First-principles data

Within GGA-PBE, a neutral Te monovacancy (VTe) (next to 2 Bi and 4 Sb) in a sheet of Bi2S3Sb2SeTe2 (20-atom simulation cell) is found to have a thickness excluding van der Waals radii of 7.199 Å, an average displacement of first-nearest-neighbor atoms away from the defect site of -0.121 Å and a largest displacement of a host atom of 0.323 Å.
Within GGA-PBEsol, In on the Cd site (InCd) in a sheet of cadmium chloride (x_In = 8.33%) is found to have a thickness excluding van der Waals radii of 2.941 Å, an average distance from the dopant site to its 6 nearest neighbors of 2.748 Å and a ΔA_atom/A_atom of 0.911 %.
A neutral Se monovacancy (VSe) in a sheet of niobium diselenide (36-atom simulation cell) was studied in GGA-PBEsol, where its thickness excluding van der Waals radii equals 3.415 Å, its average displacement of first-nearest-neighbor atoms away from the defect site equals 0.261 Å and its largest displacement of a host atom equals 0.571 Å.
Within GGA-PBEsol, I substituting for Se in a sheet of SnSeTe (8.33% I) is found to have a thickness excluding van der Waals radii of 3.812 Å, an average distance from the dopant site to its 3 nearest neighbors of 3.154 Å and a ΔA_atom/A_atom of 2.362 %.
Within GGA-PBEsol, a neutral Te vacancy in a sheet of GaTe (36-atom cell) is found to have a thickness excluding van der Waals radii of 5.364 Å, an average displacement of first-nearest-neighbor atoms away from the defect site of -0.359 Å and a largest displacement of a host atom of 0.435 Å.
Within PBE+D3(BJ), a two-dimensional crystal of H4O3Sr (space group Pmc2_1) (thickness of 2 layers) is found to have a thickness excluding van der Waals radii of 12.25 Å and an average interlayer spacing of 5.875 Å.
Ti on the Bi site (TiBi) in a sheet of bismuth bromide (x_Ti = 12.5%) was studied in GGA-PBE, where its thickness excluding van der Waals radii equals 3.398 Å, its average distance from the dopant site to its 6 nearest neighbors equals 2.613 Å and its ΔA_atom/A_atom equals -1.962 %.
Within GGA-PBEsol, Se on the P site (SeP) in a sheet of BrPZn2 (x_Se = 25%) is found to have a thickness excluding van der Waals radii of 3.632 Å, an average distance from the dopant site to its 4 nearest neighbors of 2.456 Å and a ΔA_atom/A_atom of 3.386 %.